Compound & Space group & Case & Functional & Remark & Result \\
\hline
decomposition of surface-bound CF3C(O)CC(O)CF2O to surface-bound CF2C(O)CC(CF3)O and oxygen adatom on Cu(111) & - & - & harmonic transition-state theory on RPBE//rev-vdW-DF2 & - & log10 k_fwd (s⁻¹) at 200 °C -1.7; log10 k_fwd (s⁻¹) at 300 °C 0.9; log10 k_fwd (s⁻¹) at 400 °C 2.7; log10 of the reverse rate constant in s⁻¹ at 300 °C, per site at unit coverages 11.0 \\
CH2C(a) → CH2(a) + C(a), Mo5Si3(110), Si termination & - & - & r²SCAN+rVV10//rev-vdW-DF2 & not checked against measurements & reaction energy with each species adsorbed separately 0.77 eV \\
initially bare Si0.5Ge0.5(100), with buckled dimers (p(2×2)), after adsorbing 3.3 HCl per nm² & - & 1.23 nm² cell & r²SCAN+rVV10 & one random arrangement of the alloy & avg. Bader partial charge, added H on 1 Ge -0.27 e; mean H-Ge bond distance for added H coordinated to 1 Ge 1.532 Å \\
bare monoclinic WO3(001) & - & ordered monolayer of the carboxylic acid C5H10O2 (R-COOH → RCOO* + H*, R = butyl, H* on a surface anion), 3.69 molecules per nm², 2 per cell & rev-vdW-DF2 & this kind of calculation missed its lab check; such changes were mostly too negative; protons moved, so the layer isn't quite the equation's product & coating-induced work function change Δφ from the vacuum level shift under flat-band conditions -1.90 eV \\
surface decomposition of SiCl2I* to SiClI* + Cl* on the Si termination of NiSi2(111) & - & - & harmonic transition-state theory on optB88-vdW//rev-vdW-DF2 & the same calculation in rev-vdW-DF2 missed its lab check on barriers & log10 k_fwd (s⁻¹) at 200 °C 3.4; log10 k_fwd (s⁻¹) at 300 °C 5.0; log10 k_fwd (s⁻¹) at 400 °C 6.1; log10 of the reverse rate constant in s⁻¹ at 300 °C, per site at unit coverages 4.5 \\
AlP & F-43m, cubic & substitutional As on the P site at the (111) intrinsic stacking fault, net charge 0 e & r²SCAN (VASP) & - & ΔV_rel at a site remote from the fault plane 4.4 Å³ \\
coherently strained Zn on Al(110) & - & - & r²SCAN+rVV10 & - & epitaxial strain relative to fcc (110) at the same volume per atom (positive = tensile) 3.7 % \\
the asymmetric 43.1° grain boundary (3 -15 5)/(13 -9 3) (Σ37) in bcc Mo & - & - & RPBE & not checked against measurements & EGB 2.09 J m⁻² \\
MoBr4 + Si2H6 → Mo(SiH3)2Br4 (gas phase, oxidative addition) & - & - & PW6B95-D3(BJ) on a saddle from the learned potential OrbMol-v2 & not checked against measurements; DFT didn't confirm this saddle & TS electronic energy relative to the isolated reactants (singlet surface, step 2 of 2) 77.6 kJ mol⁻¹ \\
substitutional Cr–Se vacancy complex, with Cr at the Mo site, in freestanding monolayer 2H-MoSe2 & - & - & r²SCAN+rVV10 + spin-orbit coupling & such values missed their lab check & transition level ε(+1/0) measured from the VBM -0.17 eV; transition level ε(+1/0) measured down from the CBM 1.63 eV; position of the +1/0 defect transition level relative to E_vac -5.65 eV; transition level ε(0/-1) measured from the VBM 0.80 eV; transition level ε(0/-1) measured down from the CBM 0.67 eV; position of the 0/-1 defect transition level relative to E_vac -4.68 eV \\
acetic acid adsorbed on hydroxylated wurtzite ZnO(10-10), with 3.0 terminal OH, 3.0 bridging OH and 3.0 H2O per nm² & - & not dissociated, surface concentration 0.75E14 cm-2 & rev-vdW-DF2//r²SCAN+rVV10 & not checked against measurements; at best metastable, as a reacted form is lower in r2SCAN+rVV10 & adsorption energy, defined as E(adsorbate/surface) − E(surface) − E(free adsorbate) -0.77 eV \\
a-In-Ga-O (cation ratio In:Ga = 1:5) & - & Ga atom (neighbours O at 1.92, 1.98, 1.99 and 2.02 Å; H at 1.61 Å; nearest metal Ga at 2.90 Å; 1.61 Å from the defect) at an O vacancy holding one H (charge -1; as H on metal; the missing O was bonded to 3 Ga; nearest metals Ga at 1.9 Å, Ga at 2.0 Å, Ga at 2.6 Å, Ga at 3.2 Å and Ga at 3.4 Å) & HSE06 ΔSCF on r²SCAN geometries & not checked against measurements; a learned potential made the glass; metals trap two of the electrons, and in HSE06 such forms are almost never as stable as charge +1; without the cell's charged background, about 0.2 eV higher per unit of positive charge & Ga 2p BE shift vs. mean Ga BE of the defect-free film -0.29 eV \\
a-Al2O3 with a surface OH coverage of 7.2 per nm² & - & inhibitor layer of pyridine (bound by pyridine → pyridine*), 1.11 nm² of surface per supercell & r²SCAN+rVV10 & this method missed its lab check on layers' densities and losses; one more molecule would fit; one patch of a glass that a learned potential made; the slab has a lower form & saturation coverage θ_sat (filled until no sites remain or further molecules gain over 0.5 eV less than the first) 0.9 molecules per nm² \\
GaAs & F-43m, cubic & (111) intrinsic stacking fault, p-type, carrier concentration 10×10²⁰ cm⁻³ & r²SCAN & - & dilatation normal to the fault plane 0.039 Å \\
clean Si(001)-(2×1) under +3.0% biaxial strain & - & reaction Ga (adatom) + Si (top layer) → Ga (top layer) + Si (adatom) (an adatom's exchange into the top layer), slab model with a 2.51 nm² lateral cell & transition-state theory on RPBE//r²SCAN+rVV10 & not checked against measurements; a bare dimer is flat rather than buckled in some state; on this stretched face a flat dimer may be lower & log10(k/s⁻¹) at 400 °C 1.3; log10(k/s⁻¹) at 600 °C 3.9; log10(k/s⁻¹) at 800 °C 5.5; log10(k/s⁻¹) at 1000 °C 6.6 \\
m-ZrO2 & - & substitutional Ga impurity at the Zr site (GaZr), net charge -1 e & r²SCAN & - & Bader charge on a single O atom at 1.9 Å from the defect centre -1.29 e; mean Bader charge on 2 O atoms at 2.0 Å from the defect centre -1.30 e; mean Bader charge on 2 O atoms at 2.1 Å from the defect centre -1.35 e; Bader charge on a single O atom at 2.2 Å from the defect centre -1.34 e; Bader charge on a single O atom at 2.7 Å from the defect centre -1.31 e; Bader charge on a single Zr atom at 3.2 Å from the defect centre 2.66 e \\